According to scalar-relativistic PBE0, a single gas-phase pair of neutral Si and In atoms (lowest electronic state found, relative to the separate atoms) (remark: not checked against measurements) has an interatomic potential energy U(r) at r = 0.6 Å of 744.5 eV, an interatomic potential energy U(r) at r = 0.7 Å of 460.3 eV, an interatomic potential energy U(r) at r = 0.8 Å of 284.2 eV, an interatomic potential energy U(r) at r = 0.9 Å of 174.3 eV, an interatomic potential energy U(r) at r = 1 Å of 108.9 eV and an interatomic potential energy U(r) at r = 1.1 Å of 69.88 eV. According to CCSD(T)//ωB97X-D3(BJ), the formation of the MoOCl⁺/F⁻ ion pair in electron collisions with free MoOFCl molecules (remark: not checked against measurements; some of this molecule's thresholds have a large triples correction) has a thermochemical threshold at 0 K of 10.59 eV. At the HSE06 on r2SCAN geometries level, a metal with a share of the trapped electrons at an O vacancy holding one H (charge -1; with two electrons trapped on metals) in a-In–Ga–Zn–O with cation ratio In:Ga:Zn = 5:1:6 (remark: such values missed their lab check, which had only other elements; a learned potential made the glass; most sites may ionize in a larger cell; some sites aren't minima in HSE06; some sites include a lasting rearrangement of the glass; most sites are probably less stable than at charge +1) shows a mean magnitude of the ¹¹⁵In quadrupolar coupling constant C_Q over 14 sites where that atom is In of 265 MHz, a min abs(C_Q) for ¹¹⁵In over 14 sites where that atom is In of 94 MHz, an upper end of the range of ¹¹⁵In C_Q magnitudes at 14 indium sites of 392 MHz, a standard deviation (1σ) of the magnitude of the ¹¹⁵In quadrupolar coupling constant C_Q over 14 In sites of 88 MHz, an average absolute ¹¹⁵In quadrupole coupling constant C_Q for the 4 sites where In is bonded to 3 O of 319 MHz and a size of the quadrupole coupling C_Q of ¹¹⁵In (mean over the 4 sites where it's bonded to 3 O and 1 H) of 317 MHz. According to transition-state theory on r2SCAN+rVV10, the reaction Ru(tmm)(CO)3 → C7H5O3Ru* + H* (by C-H scission; Ru(tmm)(CO)3 = tricarbonyl(trimethylenemethane)ruthenium) at a full inhibitor layer of methanethiol (bound by MeSH → CH3S* + ½ H2; 6.3 per nm²) on bare Ru(0001) (1.57 nm² cell, gas at 10 Pa) (remark: not checked against measurements; an unconfirmed saddle; the inhibitors move aside, over an unknown barrier; with estimated vibrations) has a log10 of the forward prefactor in s⁻¹ at 250 °C, with the adsorbed state as the initial state of 12.5 and a log10 of the rate constant from the adsorbed state in s⁻¹ at 250 °C of -7.6. At the r2SCAN+rVV10 level, polar orthorhombic ZrO2 (space group 29) with cation-site Al at 6.25% and compensating O vacancies on 1.56% of the O sublattice (clamped to the polar phase's (001) plane at +3% biaxial strain, in its own lowest orientation, one quasi-random Zr30Al2O63 cell) shows a mean atomic charge of Al from Bader analysis of 2.59 e, a mean atomic charge of Zr from Bader analysis of 2.69 e and a mean atomic charge of O from Bader analysis of -1.36 e. At the r2SCAN meta-GGA level, a phosphorus-on-oxygen substitution in β-Ga2O3 (on the 4i site with 3 Ga neighbours at a mean 1.87 Å) shows an unpaired electron number in the q = +5 state of 0.0, an unpaired electron number in the q = +1 state of 0.0, an unpaired electron number in the q = 0 state of 1 and an unpaired electron number in the q = -1 state of 0.0. At the rev-vdW-DF2 level, cyclo[C(CC)CCH(O)CHCHCH]* → cyclo[C(CC)CCH(O)CCHCH]* + H* on Mo(111) shows a C-H separation at the saddle point for the dissociating bond of 1.58 Å, a ν_imag of the transition state (magnitude, slab frozen) of 1182 cm-1, a transition-state net Bader charge of the adsorbate of -3.26 e and a zero-point energy correction to the forward activation energy of -0.23 eV. At the PBEsol + Landauer transport level, the B20 CoSi(001)/C/B20 CoSi(001) junction with 7.8 C atoms/nm² (listed from the bottom up, close-packed rows parallel) (remark: the same calculation in r2SCAN missed its lab check on sharp joins of pure metals; an idealized interface; sensitive to the cell, as the crystal has few channels; its magnetic state is unsure; a lower structure may exist) shows an areal resistance of 42.3 fΩ m², a mean electron reflection probability of 76.0 % and a Landauer G/A of 0.01798 ×10¹⁵ S/m². At the rev-vdW-DF2 level, the reaction cyclo[CH(SiH)CHCHCHCH]* → cyclo[CH(Si)CHCHCHCH]* + H* on Si-terminated C54-TiSi2(111) shows a Si-H separation at the saddle point for the dissociating bond of 2.11 Å, a ν_imag of the transition state (magnitude, slab frozen) of 587 cm-1, a transition-state net Bader charge of the adsorbate of -0.54 e and a zero-point energy correction to the forward activation energy of -0.08 eV. According to ωB97M-V without VV10//ωB97X-D3(BJ), gaseous Mo(NH2)2 (name: diamidomolybdenum) has a dipole moment of 0.90 D. According to PBEsol on r2SCAN+rVV10 geometries, a rocksalt MgO/BeO (001) superlattice (2 and 2 cation planes in turn, stress-free, space group P4/nmm, pseudocubic axes a ≤ b) (remark: this method missed its lab check; the rock-salt cell is probably only metastable; the structure is a saddle, not a minimum) has an electronic contribution to the permittivity along a of 3.54, an ε∞ along b of 3.54 and a cc component of the high-frequency dielectric tensor ε∞ of 3.35. According to r2SCAN molecular dynamics, the recoil ejection of F from the surface of bare p(2×2) buckled-dimer (100) surface of silicon modified by adding 10.2 fluorine atoms per square nanometer (kick along the outward normal to the F atom, which has 1 F-Si bond to the surface and is outermost, 1.18 nm² cell at 0 K) (remark: not checked against measurements) has an est. post-escape outward K.E. of F (recoil energy 6.874 eV) of 0.20 eV and an est. post-escape outward K.E. of F (recoil energy 8.321 eV) of 1.92 eV. At the PBE0-D3(BJ) level, gaseous BCl(NH2)2 shows a dipole moment of 2.80 D, a HOMO energy level of -7.41 eV, a computed E_gap (HOMO-LUMO) of 7.02 eV, a ZPE of 155.7 kJ/mol, a S°(298 K) of 296 J/(mol K) and a harmonic frequency of the strongest IR band of 1629 cm-1. According to PBE0-D3(BJ), the gas-phase reaction CH3CH2CHCH2 → CH3CHCHCH2 + H (remark: not checked against measurements) has a heat of reaction, ΔH, at 298 K of 331.1 kJ/mol and a ΔS at 298 K and 1 bar of 122 J/(mol K). At the r2SCAN + T-matrix and Boltzmann transport level, O on C's site in C (Fd-3m) (charge -2, no free-carrier scattering, 1e20 defects/cm³) (remark: this method missed its lab check on dopants that give free carriers) shows a mean phonon-defect scattering rate at 4 THz (force-constant perturbation only) of 0.48 ns⁻¹, a mean phonon-defect scattering rate at 6 THz (force-constant perturbation only) of 3.0 ns⁻¹, a mean phonon-defect scattering rate at 8 THz (force-constant perturbation only) of 16 ns⁻¹, a mean phonon-defect scattering rate at 12 THz (force-constant perturbation only) of 140 ns⁻¹, a mean phonon-defect scattering rate at 16 THz (force-constant perturbation only) of 160 ns⁻¹ and a mean phonon-defect scattering rate at 24 THz (force-constant perturbation only) of 110 ns⁻¹. According to a collision-limit estimate on ωB97M-V//PBE0-D3(BJ), the gas-phase reaction PH2 → PH + H (remark: not checked against measurements) has a log₁₀ of the upper-bound high-pressure-limit rate coefficient in s⁻¹ at 200 °C of -20.2, a log₁₀ of the upper-bound high-pressure-limit rate coefficient in s⁻¹ at 300 °C of -13.9 and a log₁₀ of the upper-bound high-pressure-limit rate coefficient in s⁻¹ at 400 °C of -9.5.